First-principles data

Crystal; Space group; Method; V/N [A^3/atom]
RbTlCl3; Fm-3m; PET-OMat-S (machine-learned potential); 35.6